Simulation summary

formula, symmetry, system, functional, remark, result, experiment
VRhGe, F4̄3m, -, DFT (LDA), -, lowest optical phonon at the zone centre (negative if imaginary) 221.5 cm⁻¹, -
MgCd3S4, P3m1, "+3% uniaxial strain along [0001], other dimensions held", DFT (r2SCAN), -, mean distance to the nearest neighbour 2.535 Å; shortest distance from Mg to its first shell of neighbours 2.492 Å; longest distance from Mg to its first shell of neighbours 2.506 Å, -
CoNi₅, P2/m, -, hybrid DFT (HSE06), -, net magnetic moment 0.96 μB/atom, -
La₂Se₃, R3̄c, -, DFT (PBEsol), -, volume 32.3 Å³/atom, -
HfZr₄Zn₃, P4/mmm, -, PET-OMat-S (machine-learned potential), -, elastic constant C44 70.04 GPa; Poisson's ratio (Hill average) 0.326; longitudinal speed of sound in a polycrystal 4.471 km/s; transverse speed of sound in a polycrystal 2.272 km/s; elastic Debye temperature 280.4 K, -
In₂Al₃N₅, R3̄m, +1% strain applied along the [112̄0] axis, AM05, -, computed smallest direct gap 2.388 eV, -
ZnGa₃N₄, P4̄3m, -, PET-OMAD-S (machine-learned potential), -, highest zone-centre vibration of the computed cell 656.9 cm⁻¹; energy of mixing from ZnN and GaN in the F-43m structure 15.14 meV/atom, -
InCdVBr6, P312, on the lattice of InMnVBr6, HISS, -, density of states within about 0.2 eV of the Fermi level 0.058 states/eV per atom; spin polarisation near the Fermi level -76.15 %; largest spin moment on one atom 2.689 μB, -
LaAl3, Pmmn, -, hybrid DFT (HSE06), doubtful: it includes the strain energy of another functional's geometry, energy relative to the P63/mmc structure 57.60 meV/atom, -
wurtzite ZnS, P63mc, -, TASK, -, computed smallest direct gap 3.923 eV, "band gap 3.91 eV (2H, 2 K, gap at Gamma)"
SnGe, Pmma, pressurized to 4 GPa, DFT (PBEsol), -, volume 26.7 Å³/atom, -
SrHfO₃, Cmcm, ε_biax = -1.5% in the (010) plane, DFT (PBEsol), -, volume 13.3 Å³/atom, -
V₂Cu₃Ir₃, P6̄m2, -, DFT (PBEsol), -, bulk modulus 267 GPa, -
Hf₃Co₂In₃, P6̄2m, -, DFT (PBEsol), -, lowest optical phonon at the zone centre (negative if imaginary) 79.21 cm⁻¹, -
GaBiO₄, Cmmm, shear strain of +2.25% between the [100] and [001] directions, MACE-MPA-0 (machine-learned potential), without LO-TO splitting, highest zone-center phonon frequency 601 cm-1, -
SnSi₃O₈, Cmmm, -, GW (G₀W₀@r²SCAN), -, computed band gap 6.31 eV, -
Co₄P₄Se₃S, R3, -, DFT (PBEsol), -, longitudinal speed of sound in a polycrystal 7.197 km/s; transverse speed of sound in a polycrystal 4.414 km/s; elastic Debye temperature 606.0 K, -
Sc₃AgGa₂, P4/mmm, -, GAM, -, volume 19.7 Å³/atom, -
Nb₃CoMo₄, P4/mmm, -, LDA+SOC, -, "density of states within about 0.2 eV of the Fermi level 0.963 states/eV per atom; largest spin moment on one atom 0.868 μB; largest orbital moment on one atom, in size 0.082 μB", -
CdSnP₂ chalcopyrite, -, -, DFT (r2SCAN), -, lowest optical phonon at the zone centre (negative if imaginary) 59.72 cm⁻¹, -
FeCoB₂, Imm2, cell parameters taken from FeRuB₂, OFR2, -, net magnetic moment 0.30 μB/atom, -
Fr3Cs3H2F4, C2/m, -, DFT (r2SCAN), -, lowest optical phonon at the zone centre (negative if imaginary) 29.47 cm⁻¹; mean electronic relative permittivity 2.572; long-wavelength refractive index (mean over directions) 1.604, -
Zn₂STe, P3m1, ε_biax = +2.4% in the (112̄0) plane, HISS, -, volume 24.6 Å³/atom, -
rhombohedral V₂O₃, -, ε_biax = +1% in the (112̄0) plane, DFT (PBEsol), -, net magnetic moment 0.44 μB/atom, -